Simulation summary

## cubic Ca6ZrSe8 (space group Fm-3m, cubic), -2.25% (001) biaxial strain
GLLB-SC results
calculated direct gap E_g,dir: 3.139 eV

## tetragonal LiMgAgTe2 (space group I-4m2, tetragonal)
r2SCAN0 results
calculated direct gap E_g,dir: 2.698 eV

## monoclinic CdMgZnSSe2 (space group Cc, monoclinic), +0.75% strain applied along the [010] axis
PBEsol results
static dielectric constant: 9

## Te4Sb3AsI4 (space group Cm)
SevenNet-l3i5+D3(BJ) (machine-learned potential) results
polycrystalline shear modulus in the Voigt-Reuss-Hill approximation: 8.38 GPa
Hill-averaged Young's modulus: 22.07 GPa
maximum zone-centre phonon frequency ω_max of the modelled cell: 178.1 cm⁻¹
alloy formation enthalpy from the P21/m parent compounds TeAsI and TeSbI: 4.610 meV per atom
Poisson's ratio from the Hill-averaged bulk and shear moduli: 0.317

## monoclinic RbLiZnS2 (space group C2/c, monoclinic), +1.5% (100) biaxial strain
HISS results
calculated band gap: 4.2 eV

## trigonal CSn3 (space group P3m1, trigonal)
PET-MAD-S 1.6 (machine-learned potential) results
remark: without LO-TO splitting
ω_max(Γ): 594 cm⁻¹

## tetragonal FrTl2NbS4 (space group I-42m, tetragonal), +0.8% strain applied along the [110] axis
PBEsol results
softest optical mode frequency at q = 0 (negative if unstable): 24.45 cm⁻¹
average electronic part of the relative permittivity: 5.837
mean long-wavelength refractive index: 2.416

## orthorhombic NbPd2 (space group Immm, orthorhombic)
HSE03 results
remark: without LO-TO splitting
ω_max(Γ): 198 cm⁻¹

## monoclinic MgCu2SnSe3Te (space group Cm, monoclinic)
SevenNet-l3i5 (machine-learned potential) results
remark: without LO-TO splitting
ω_max(Γ): 271 cm⁻¹

## orthorhombic NbNi2 (space group Cmcm, orthorhombic), +0.8% (001) biaxial strain
HSE06 results
DOS within ~0.2 eV of E_F: 0.350 states/eV per atom

## rhombohedral LaH2Br (space group R-3m, rhombohedral), under 3 GPa
LDA results
softest optical mode frequency at q = 0 (negative if unstable): 47.04 cm⁻¹

## YCuSn (space group P4/nmm)
PET-OMat-S (machine-learned potential) results
polycrystalline shear modulus in the Voigt-Reuss-Hill approximation: 37.96 GPa
Hill-averaged Young's modulus: 97.24 GPa
single-crystal elastic constant C11: 128.5 GPa
single-crystal elastic constant C12: 37.52 GPa
single-crystal elastic constant C13: 51.52 GPa
single-crystal elastic constant C33: 128.0 GPa

## hexagonal ZrNi2Ag3 (space group P6/mmm, hexagonal)
LDA results
mean atomic volume: 16 Å^3/atom

## rhombohedral Sn4S2SeTe (space group R3m, rhombohedral)
LDA results
remark: doubtful: it includes the strain energy of another functional's geometry
formation enthalpy: -0.4 eV/atom

## triclinic PdAu4In (space group P-1, triclinic)
PBEsol results
DOS within ~0.4 eV of E_F: 0.324 states/eV per atom

## MnFe2Co3 (space group P4/mmm), +2.4% biaxial strain in the (110) plane
HISS results
net magnetization: 2.5 μB per atom